First-principles data

Compound; Space group; Theory; Calculated minimum direct band gap [eV]
BaSn3S4; Pm; HSE06; 1.27